Simulation summary

- CH2CHCHCH surface species on a Ni2Al3(10-11) slab with aluminum termination: RPBE//rev-vdW-DF2 (remark: the same calculation in rev-vdW-DF2 missed its lab check) formation energy referenced to gas-phase CH4 and H2 4.27 eV
- interstitial H near the interface of SiO2 on Si0.75Ge0.25(110) strained to Si, 1.3 Å into the amorphous SiO2 from interface 1, bonded to 1 O at charge +1, bonded to 1 Si at charge -1, Fermi level at the VBM of Si0.75Ge0.25, against H2 molecules: HISS (remark: one site in one model; not checked against measurements) ΔEf, charge state +1 0.49 eV